DFT results

Q: What does rSCAN give for TiF4 in Fdd2?
A: The calculated smallest direct gap is 5.113 eV.

Q: What does r²SCAN give for B₂Ga₂Al₃As₇ in No. 160?
A: The calculated smallest direct gap is 0.494 eV.

Q: What does DD-r2SCANH give for YSeI in No. 59?
A: The calculated smallest direct gap is 3.895 eV.

Task: estimate the r2SCAN0 result for Ca₂SSe in No. 123 (+0.75% biaxial strain in the (001) plane).
Answer: calculated smallest direct gap 4.223 eV